Computed values

crystal & space group & functional & remark & E$_{mix}$ (ref. Hf$_{2}$ZrSnSe$_{8}$ and Hf$_{2}$ZrSnS$_{8}$, both C2/m) [meV atom⁻¹] \\
\hline
Hf2ZrSnSe6S2 & C2 & vdW-DF & doubtful: it includes the strain energy of another functional's geometry & 4.294 \\